compound & symmetry & method & longest distance from I to its first shell of neighbours [Å] \\
\hline
CsPbBr$_2$I & No. 38 & GGA-PBEsol & 3.149 \\